Formula  Space group  Functional  Remark  Result
AgZn2GaTe4  I-42m, #121  PBEsol  doubtful  direction-averaged optical dielectric constant 10.68; average κL at 300 K 5.789 W m-1 K-1; κ_lat ⊥ c at 300 K 5.875 W m-1 K-1; c-axis lattice thermal conductivity at 300 K 5.616 W m-1 K-1; directionally averaged lattice thermal conductivity at 300 K without isotope scattering 5.862 W m-1 K-1; n∞ (orientational average) 3.267
SnGe2Se6  C2/c, #15  PBEsol  doubtful  direction-averaged optical dielectric constant 9.255; n∞ (orientational average) 3.042